Computed values

Calculations on tetragonal Ga2Au2Sr (I4/mmm, #139) with r2SCAN yield an average partial charge on strontium by Bader partitioning of 1.45 e, an average partial charge on gold by Bader partitioning of -0.90 e and an average partial charge on gallium by Bader partitioning of 0.18 e.
With r2SCAN, we obtain for Ca2BN2 (I4/mmm) an average partial charge on calcium by Bader partitioning of 1.45 e, an average partial charge on boron by Bader partitioning of 2.05 e and an average partial charge on nitrogen by Bader partitioning of -2.41 e.
Calculations on orthorhombic GaAuTi2 (Cmmm, #65) with r2SCAN yield an average partial charge on titanium by Bader partitioning of 1.19 e, an average partial charge on gold by Bader partitioning of -1.57 e and an average partial charge on gallium by Bader partitioning of -0.81 e.
With r2SCAN, we obtain for Tb2Mg (I4/mmm) an average partial charge on terbium by Bader partitioning of 0.32 e and an average partial charge on magnesium by Bader partitioning of -0.56 e.